Computed values

Calculations on Zn_Mg (next to 7 Ag, 4 Mg and 3 Pd) in Mg4Pd2Ag3 in No. 164 (site fraction 1/16) with DFT (PBEsol) yield a substitution energy of 0.28 eV. Calculations on the (11-20) surface of CaZnOS in P63mc (3.7 Å film) with hybrid DFT (HSE06) yield a surface energy per unit area of 0.64 J/m^2. Calculations on Hf_V in Cu3V2O8 in No. 2 (site fraction 1/4) with hybrid DFT (HSE06) (remark: doubtful: two programs disagree under PBEsol) yield a total magnetic moment per cell of 5 μB. Calculations on a neutral Pt vacancy (site 1 of 4) in TiPt9Pd2 in P4/mmm (24-atom cell) with DFT (r2SCAN) yield an electronic DOS in a window of about ±0.4 eV centered on the Fermi energy of 1.038 states/eV per atom. Calculations on Rb substituting for Sr in Sr-åkermanite (Sr2MgSi2O7) in P-421m (1 in 8) with PET-OMat-S (machine-learned potential) yield a substitution energy of 3.77 eV. With PET-OMAD-S (machine-learned potential), we obtain for a neutral Mg-on-La antisite in MgLaRh4 in F-43m (24-atom cell, from the pure elements) a defect formation energy of 1.15 eV. Calculations on neutral Va_O (next to 2 Ni and 2 Zn) in NiZn2O4 in No. 74 (28-atom host supercell) with DFT (r2SCAN) yield an average displacement of first-nearest-neighbor atoms away from the defect site of 0.256 Å and a displacement d_max of the most displaced host atom of 0.716 Å. With hybrid DFT (HSE06), we obtain for Y2Pd2Al in P4/mbm an electronic DOS in a window of about ±0.2 eV centered on the Fermi energy of 0.430 states/eV per atom. Calculations on the Fe4Pt3Pd2 (001) surface in No. 12 (t_film = 7.7 Å) with HSE12s yield an electronic DOS in a window of about ±0.2 eV centered on the Fermi energy of 0.325 states/eV per atom, a spin polarisation in the vicinity of the Fermi level of -22.20 % and a largest local spin magnetic moment μ_spin of 3.688 μB. With HSEsol, we obtain for a slab cut parallel to the (10-10) plane of Mn3Sn (thickness ≈ 9 Å, Ge substituted for the outermost Sn) a net magnetization of 2.76 μB/atom. With DFT (PBEsol), we obtain for the (001) surface of InBr2 in Pnna (15.5 Å film) an IP of 6.31 eV. With DFT (r2SCAN), we obtain for the (110) surface of SnSe in I4/mmm (9.1 Å film) an avg. NN distance r_NN of 2.686 Å, a height difference between the highest and lowest nuclei in the film of 5.829 Å and a minimum nearest-neighbour distance of 2.625 Å. With DFT (r2SCAN), we obtain for a slab cut parallel to the (100) plane of LaAu2ZnAl (thickness ≈ 8 Å, Ge substituted for the outermost Al) a work function Φ of 3.62 eV. Calculations on a neutral Ta vacancy (site 3 of 3) in Ta5Cr in Cmmm (24-atom cell) with HISS yield an electronic DOS in a window of about ±0.4 eV centered on the Fermi energy of 0.848 states/eV per atom. With HSE12s+SOC, we obtain for GaAl4PAs4 in No. 44 a calculated direct gap E_g,dir of 2.159 eV and a hole effective mass (harmonic mean over directions) of 0.253 mₑ. Calculations on GaAl2N2P in P3m1 with DFT (PBEsol) yield a C33 of 269.4 GPa, a C44 of 51.73 GPa, a Poisson's ratio from the Hill-averaged bulk and shear moduli of 0.292 and a theoretical Vickers hardness (H_v, empirical model) of 9.836 GPa. Calculations on neutral H_i in Ta8Mo in No. 139 (27-atom cell, chemical potentials of the pure elements) with OFR2 (remark: doubtful: it includes the strain energy of another functional's geometry) yield a defect formation energy of -0.51 eV. Calculations on the ScIn2N3 (010) surface in No. 71 (t_film = 9.3 Å) with r²SCAN+rVV10+SOC yield an IP of 4.27 eV. Calculations on In2GaTeSe2 in Cm with r²SCAN+D3(BJ)+SOC yield a hole effective mass (harmonic mean over directions) of 0.261 mₑ. With DFT (r2SCAN), we obtain for As_Se in Ag2CdSiS2Se2 in No. 5 (site fraction 1/8) a unit-cell edge length a of 13.06 Å, a lattice constant b of 5.669 Å, a c-axis lattice parameter of 5.681 Å, a mean distance between the dopant and the closest atom of 2.329 Å and a volume change per atom of -0.257 %. Calculations on HfZr2Ga2 in No. 127 with BLYP (remark: doubtful: it includes the strain energy of another functional's geometry) yield a formation enthalpy of -0.42 eV/atom. Calculations on the Ca2CrN3 (100) surface in No. 2 (t_film = 14.1 Å) with PET-OMat-S (machine-learned potential) yield a surface energy per unit area of 0.93 J/m^2. Calculations on the GaAlBi2 (11-20) surface in No. 160 (t_film = 6.7 Å) with DFT (r2SCAN) yield an electronic DOS in a window of about ±0.2 eV centered on the Fermi energy of 0.073 states/eV per atom. Calculations on Tl3CdBi in P21/m with DFT (PBEsol) yield a calculated band gap E_g of 0.00 eV.